First-principles data

Q: What does PBEsol give for Si: silicon with 2 Al and 1 P added, and 4 Si removed, in charge state −2, structure 3bbe54?
A: The energy relative to the initial configuration is -0.31 eV.

Q: What does PBEsol give for Ru: the Ru(0001) surface with 3 N and 3 H added, and 1 Ru removed, structure 48d00b?
A: The energy relative to the initial configuration is 0.87 eV.

Task: estimate the PBEsol result for SiC: 4H-SiC with 2 Al and 1 C added, and 3 Si removed, in charge state −2, structure 1c3fd0.
Answer: energy relative to the initial configuration -0.09 eV

Task: estimate the r2SCAN meta-GGA result for GaAs: GaAs with 3 As removed, in charge state −1, structure 86b4dd.
Answer: energy relative to the initial configuration -1.26 eV

Q: What does PBEsol give for HfO2: the (−111) surface of monoclinic HfO2 with 1 N, 1 O and 2 H added, structure dd53fe?
A: The energy relative to the initial configuration is -0.36 eV.

Task: estimate the PBEsol result for TiN(001) + 1 O + 2 H − 1 Ti (structure 684651).
Answer: energy relative to the initial configuration 0.53 eV

Task: estimate the PBEsol result for ZrO2: monoclinic ZrO2 with 1 Nb added, and 2 O and 1 Zr removed, in charge state +2, structure 4c793f.
Answer: energy relative to the initial configuration -0.15 eV

Task: estimate the PBEsol result for Al2O3: α-Al2O3 with 1 C, 1 N and 1 H added, and 1 Al removed, in charge state −1, structure 2a62a7.
Answer: energy relative to the initial configuration -0.05 eV

Task: estimate the PBEsol result for Ge: germanium with 1 O, 2 P and 1 H added, and 2 Ge removed, in charge state +1, structure bf7f1d.
Answer: energy relative to the initial configuration 0.28 eV

Task: estimate the PBEsol result for GaN: the GaN(10−10) surface with 2 N and 4 H added, structure 5b8f96.
Answer: energy relative to the initial configuration -1.01 eV

Task: estimate the PBEsol result for SiO2: α-quartz with 1 Al and 1 H added, and 2 O and 1 Si removed, in charge state +2, structure de08b8.
Answer: energy relative to the initial configuration -1.67 eV

Q: What does PBEsol give for In2O3: In2O3 with 1 F and 2 H added, structure ed1db4?
A: The energy relative to the initial configuration is 0.18 eV.

Task: estimate the r2SCAN meta-GGA result for Cu: the Cu(111) surface with 2 C and 2 O added, and 1 Cu removed, structure f4531d.
Answer: energy relative to the initial configuration -0.41 eV

Task: estimate the PBEsol result for the defect complex in MgO formed by adding 2 B and 1 C and removing 1 Mg (charge state −2, configuration 378950).
Answer: energy relative to the initial configuration -0.20 eV

Task: estimate the PBEsol result for BN: monolayer hexagonal BN with 1 B, 1 F and 1 O added, and 2 N removed, structure 1ad68a.
Answer: energy relative to the initial configuration 2.09 eV

Q: What does PBEsol give for InAs: the InAs(110) surface with 1 O and 2 S added, structure 3218a6?
A: The energy relative to the initial configuration is -0.01 eV.

Q: What does PBEsol give for AlN: AlN with 3 H added, in charge state +1, structure d13520?
A: The energy relative to the initial configuration is -1.21 eV.